DFT (PBEsol) predicts that AgTlTe (silver thallium telluride) in Pnma (+1.6% biaxial strain in the (001) plane, other dimensions held) has an E_strain of 3.913 meV per atom and a mean in-plane stress σ_∥ (positive = tensile) of 1.399 GPa.

DFT (PBEsol) gives chalcopyrite ZnSiP₂ in I4̄2d (+1.5% biaxial strain in the (001) plane, other dimensions held) an E_strain of 4.714 meV per atom and a mean in-plane stress σ_∥ (positive = tensile) of 2.926 GPa.

rev-vdW-DF2 predicts that γ-InSe in R3m (-1.5% uniaxial strain along [1-100]) has an E_strain of 1.180 meV per atom and a uniaxial stress (tension positive) of -0.788 GPa.

r2SCAN+D3(BJ)-ATM gives SnC (tin carbide) in P4₂/mnm (+1% uniaxial strain along [001]) an E_strain of 1.314 meV per atom and a uniaxial stress (tension positive) of 2.510 GPa.

vdW-DF2 predicts that wurtzite InN in P6₃mc (+1.8% shear strain between [1-100] and [11-20]) has an E_strain of 0.922 meV per atom and a shear stress of 0.912 GPa.

optPBE-vdW gives O1-NiO₂ in P3̄m1 (-0.75% uniaxial strain along [1-100]) an E_strain of 0.581 meV per atom and a uniaxial stress (tension positive) of -2.222 GPa.

PET-OMat-S+D3(BJ) (machine-learned potential) gives ZnO2 in Pa-3 (+1% biaxial strain in the (110) plane) an E_strain of 1.378 meV per atom and a mean in-plane stress σ_∥ (positive = tensile) of 2.258 GPa.

PET-OMat-S (machine-learned potential) predicts that MgCdZn2S4 in Cm (+0.8% biaxial strain in the (001) plane) has an E_strain of 0.759 meV per atom and a mean in-plane stress σ_∥ (positive = tensile) of 0.673 GPa.